Simulation summary

MACE-MPA-0+D3(BJ) (machine-learned potential) gives Ba2Y2Sn2O (I4/mmm) a bulk modulus of 43 GPa.

SevenNet-l3i5 (machine-learned potential) gives YTiCu6 (Pmm2) a bulk modulus of 101 GPa.

r²SCAN gives InAu2Gd2 (P4/mbm) a bulk modulus of 86 GPa.

GGA-PBEsol predicts that HgLi2SiS3Se (Cm) has a bulk modulus of 43 GPa.

PET-OMat-S (machine-learned potential) predicts that Pd2YSb (P6_3/mmc) has a bulk modulus of 100 GPa.

GGA-PBEsol gives B3AlNP3 (Amm2) a bulk modulus of 162 GPa.

PET-OMAD-S (machine-learned potential) predicts that Ir2Ta3 (P4/mmm) has a bulk modulus of 248 GPa.

r²SCAN gives BaEuIrZn6 (P3m1) a bulk modulus of 48 GPa.

PET-OMat-S (machine-learned potential) predicts that Mn2WV2 (R-3m) has a bulk modulus of 197 GPa.

GGA-PBEsol gives chalcopyrite-type CuPN2 a bulk modulus of 226 GPa.

SOGGA11 gives In2Se (Pn-3m) a bulk modulus of 11 GPa.

MACE-MPA-0 (machine-learned potential) predicts that Ru7GeSi6 (P4/mmm) has a bulk modulus of 301 GPa.

vdW-DF2 gives NbAlBa2O6 (Fm-3m) a bulk modulus of 148 GPa.

GGA-PBEsol predicts that NaO2Br (C2/c) (fixed NaO2Cl cell) has a bulk modulus of 32 GPa.

PET-MAD-S 1.6 (machine-learned potential) predicts that Ta6Al2HfC6 (Immm) has a bulk modulus of 234 GPa.

CHGNet 0.3.0 (machine-learned potential) gives La2CrAlO6 (P4/mmm) (on the lattice of Ac2CrAlO6) a bulk modulus of 151 GPa.